Calculated properties

- CaInN in P4/nmm, No. 129: PET-MAD-S 1.6 (machine-learned potential) (remark: without LO-TO splitting) highest phonon wavenumber at q = 0 (without LO–TO splitting) 648 1/cm
- AlO$_{3}$Pb in P$\bar{3}$1m, No. 162: MS-B86bl formation energy from the elements -1.8 eV/atom
- Lu$_{2}$O$_{2}$Te in P$\bar{3}$m1, No. 164, -0.5% (10$\bar{1}$0) biaxial strain: DFT-HSE06 lowest optical-branch frequency at the BZ center (negative for an imaginary mode) 99.78 1/cm
- BaCa$_{3}$Sr$_{2}$ in P4/mmm, No. 123: PET-MAD-S 1.6 (machine-learned potential) isotropic shear modulus μ (Hill approximation) 5.65 GPa, modulus of elasticity (Hill average) 14.77 GPa, elastic stiffness constant C$_{11}$ 14.16 GPa, elastic stiffness constant C$_{12}$ 11.61 GPa, elastic stiffness constant C$_{13}$ 12.49 GPa, elastic stiffness constant C$_{33}$ 14.37 GPa